Simulation summary

TiNbC2 (#123), +4.5% (001) biaxial strain, out-of-plane dimension fixed by r2SCAN → density of states within about 0.2 eV of the Fermi level 0.335 states/eV per atom, mean Fermi velocity 6.404 10⁵ m/s
YAu2Tl (Fm-3m) by revTPSS → density of states within about 0.2 eV of the Fermi level 0.433 states/eV per atom, mean Fermi velocity 8.563 10⁵ m/s
BaYMn2O5 (P4/mmm), no spin by LAK → density of states within about 0.2 eV of the Fermi level 1.337 states/eV per atom
Nb2SSe2Te (P3m1) by r²SCAN+D3(BJ) → density of states within about 0.2 eV of the Fermi level 0.971 states/eV per atom
RuCoPdNi (#47), (001) biaxial strain, ε = +3% by r2SCAN → density of states within about 0.2 eV of the Fermi level 0.458 states/eV per atom, spin polarisation near the Fermi level -31.04 %, largest spin moment on one atom 2.260 μB
CuGaF4 (#166), at the lattice parameters of CuInF4 by PBEsol (remark: doubtful) → density of states within about 0.2 eV of the Fermi level 0.309 states/eV per atom
Mo (Im-3m), at 4.5 GPa by PBEsol → density of states within about 0.2 eV of the Fermi level 0.612 states/eV per atom, mean Fermi velocity 8.132 10⁵ m/s
VWN2 (Pmm2) by PBEsol → density of states within about 0.2 eV of the Fermi level 0.472 states/eV per atom, mean Fermi velocity 4.023 10⁵ m/s